DFT results

AlZnY2 (space group P4/mmm, no. 123) was studied in HSE06 hybrid DFT (remark: doubtful: it includes the strain energy of another functional's geometry), where its formation energy equals -0.5 eV per atom.
Pt2CrV (space group P4/mmm, no. 123) (superlattice, 2/2 stacking) was studied in DFT (PBEsol), where its formation energy equals -0.3 eV per atom.